Calculated properties

compound & case & method & remark & result \\
\hline
bare Si(100), with buckled dimers (p(2×2)) & F atom (bonded to Si of the surface) of reacted SiF4 (split into F3Si (on Si) and F (on Si)), coverage 0.85 per nm² & PBEsol ΔSCF on r2SCAN+rVV10 geometries & not checked against measurements; other products may be lower & F 1s XPS chemical shift referenced to the F atom bonded to Si in the free SiF$_4$ molecule -4.10 eV \\
bare Mo(110) surface & F atom (in F4W; bonded to W) of the adsorbed product of the step WF5* → WF4* + F* (earlier: WF6 dissociates at its bond to F), coverage 0.89 per nm² & PBEsol ΔSCF on r2SCAN+rVV10 geometries & not checked against measurements; the product may have lower forms & ΔBE(F 1s) vs. F bonded to W in WF$_6$(g) (adsorbate-free surface work function Φ added) -3.86 eV \\